Calculations on a C atom (bonded to O and Ru; one of 2 alike) of intact adsorbed RuCpEt(CO)2 on hydroxylated monoclinic HfO2 (-111) facet with 2.3 terminal OH and 2.3 μ-OH groups per nm² (θ = 0.76 nm⁻²) with r²SCAN ΔSCF on r²SCAN+rVV10 geometries (remark: its lab check passed, but had no case like this) yield a C 1s binding energy (referenced to the vacuum level of the adsorbate-free surface, calibrated to one measured line) of 292.67 eV. Calculations on a C atom (in a molecule with no bond to the surface; bonded to 3 H and C; one of 2 alike) of intact adsorbed SiHMe(OEt)2 on α-cristobalite SiO2(101) with 4.9 single silanols per nm² (coverage 0.61 per nm²) with PBEsol ΔSCF on r²SCAN+rVV10 geometries (remark: its lab check passed, but had no case like this) yield a C 1s binding energy (referenced to the vacuum level of the adsorbate-free surface, calibrated to one measured line) of 290.52 eV.